[r²SCAN] 4H-carborundum, Fe replacing C (Fe_C), off-center Fe_C at the k site of the 4H polytype, +2 charge state with 2 unpaired electrons: on-site force constant of Fe along the softest direction = 6.9 eV/Å², intermediate principal value of the onsite force-constant tensor Φ_ii of the iron atom = 20.2 eV/Å², on-site spring constant k_max of iron in the direction of greatest stiffness = 20.4 eV/Å²